Calculated properties

formula  space group  system  functional  remark  result
InN  -  (110) film, about 8 Å thick, with Ga for the outermost In  DFT-PBE  -  electronic density of states near the Fermi level (within about 0.2 eV) 0.275 states/eV per atom
NiSi2  Fm-3m  (110) surface, 3.8 Å film  DFT-PBE  -  electronic density of states near the Fermi level (within about 0.2 eV) 0.312 states/eV per atom
CoCu  P6̄m2  -  DFT-PBE  -  electronic density of states near the Fermi level (within about 0.2 eV) 0.977 states/eV per atom; mean Fermi speed 3.202 10⁵ m/s; spin polarisation of the electronic states near the Fermi level -64.68 %; largest single-site spin moment (m_max) 1.596 μ_B
NbSi₂  -  (0001)-cut slab, approx. thickness 9 Å, Ta instead of the outermost Nb  DFT-PBE  -  electronic density of states near the Fermi level (within about 0.2 eV) 0.771 states/eV per atom
(110)-oriented D03 Fe₃Ga surface  -  4.0-Å-thick slab  DFT (LDA)  -  electronic density of states near the Fermi level (within about 0.2 eV) 1.019 states/eV per atom; spin polarisation of the electronic states near the Fermi level -50.11 %; largest single-site spin moment (m_max) 2.797 μ_B
(112̄0)-oriented HfZrCN surface  R3m  9.8-Å-thick slab  DFT (r2SCAN)  -  electronic density of states near the Fermi level (within about 0.2 eV) 0.342 states/eV per atom
GeScSbSe4  R3m  sheet, 2 layers  vdW-DF-cx  -  electronic density of states near the Fermi level (within about 0.2 eV) 0.363 states/eV per atom
(112̄0)-oriented ordered TaAs₀.₅P₀.₅ surface  P6̄m2  6.6-Å-thick slab  DFT-PBEsol  doubtful  electronic density of states near the Fermi level (within about 0.2 eV) 0.254 states/eV per atom
(010)-oriented ordered W₀.₅Mo₀.₅ surface  Cmmm  4.5-Å-thick slab  optB88-vdW  -  electronic density of states near the Fermi level (within about 0.2 eV) 0.883 states/eV per atom
LaAgSb2  P4/nmm  (100) surface, 4.4 Å film  DFT-PBEsol  -  electronic density of states near the Fermi level (within about 0.2 eV) 0.414 states/eV per atom
Au4Cu  R-3m  (10-11) surface, 10.1 Å film  DFT (r2SCAN)  -  electronic density of states near the Fermi level (within about 0.2 eV) 0.306 states/eV per atom
(010)-oriented TiCrO₄ surface  Cmmm  13.0-Å-thick slab  DFT-PBE  -  electronic density of states near the Fermi level (within about 0.2 eV) 0.315 states/eV per atom; spin polarisation of the electronic states near the Fermi level 100 %; largest single-site spin moment (m_max) 2.223 μ_B
(100)-oriented Fe₂Co surface  Fmmm  4.2-Å-thick slab  DFT-PBEsol  -  electronic density of states near the Fermi level (within about 0.2 eV) 1.431 states/eV per atom; spin polarisation of the electronic states near the Fermi level -70.97 %; largest single-site spin moment (m_max) 2.921 μ_B
(110)-oriented B2 NiAl surface  -  12.0-Å-thick slab  DFT (LDA)  doubtful: the k-mesh, or the interpolation on it, may be too coarse  electronic density of states near the Fermi level (within about 0.2 eV) 0.434 states/eV per atom
BaAl2P2  P63/mmc  -  DFT-PBE  doubtful  electronic density of states near the Fermi level (within about 0.2 eV) 0.069 states/eV per atom
(110)-oriented FePt₂Hg surface  P4/mmm  8.1-Å-thick slab  DFT-PBE  -  electronic density of states near the Fermi level (within about 0.2 eV) 0.717 states/eV per atom